HSE06 ΔSCF on r2SCAN+rVV10 geometries gives a surface Si atom (bonded to 3 N, and to Cl of the adsorbate; 0.4 Å below the adsorbate-free surface's top heavy atom) beside intact adsorbed SiHCl3 on beta-Si<sub>3</sub>N<sub>4</sub> (0001) (clean surface) (coverage 0.67 per nm²) (remark: its lab check passed, but had no case like this; the surface is metastable, as it has a lower form; at best metastable, as a reacted form is lower) a core-level Si 2p3/2 binding energy (from the vacuum level of the adsorbate-free surface, calibrated to one measured line) of 108.43 eV and a core-level Si 2p3/2 binding-energy shift (relative to the substrate's own line) of 1.62 eV.

PBEsol ΔSCF on r2SCAN+rVV10 geometries predicts that a surface Si atom (bonded to O and 2 Si, and to Br of the adsorbate; 1.5 Å below the adsorbate-free surface's top heavy atom) beside reacted Br2 (split into 2 × Br (on Si)) on Si(100)-(2×1), with one OH and one H on each dimer, and every OH on the same side of the row (coverage 0.85 per nm²) (remark: its lab check passed, but had no case like this; the surface is metastable, as it has a lower form; other products may be lower) has a core-level Si 2p3/2 binding energy (from the vacuum level of the adsorbate-free surface, calibrated to one measured line) of 105.26 eV and a core-level Si 2p3/2 binding-energy shift (relative to the substrate's own line) of 1.55 eV.

PBEsol ΔSCF on r2SCAN+rVV10 geometries gives a surface Si atom (bonded to 2 Si and Ge, and to F of the adsorbate; 0.5 Å below the adsorbate-free surface's top heavy atom) beside reacted SF6 (split into F3S (on Ge), F (on Ge) and 2 × F (on Si)) on clean Si<sub>0.5</sub>Ge<sub>0.5</sub>(100)-p(2×2) with buckled dimers (coverage 0.82 per nm²) (remark: its lab check passed, but had no case like this; one random arrangement of the alloy; other products may be lower) a core-level Si 2p3/2 binding energy (from the vacuum level of the adsorbate-free surface, calibrated to one measured line) of 105.23 eV and a core-level Si 2p3/2 binding-energy shift (relative to the substrate's own line) of 0.94 eV.